r²SCAN gives an O atom (neighbours Ga at 1.77 Å (which has 4 O), Ga at 1.85 Å (4 O), Zn at 2.01 Å (4 O); 3.07 Å from the defect) at an O vacancy holding one H (charge +1; as H on metal; the missing O was bonded to 2 Ga and 1 Zn; nearest metals Ga at 1.8 Å, Zn at 1.8 Å, Ga at 2.9 Å, Zn at 3.8 Å and Ga at 3.9 Å) in non-crystalline InGaZnO4 (remark: such values missed their lab check; a learned potential made the glass) a C_Q(¹⁷O) of 5.01 MHz and a quadrupolar asymmetry of 0.38.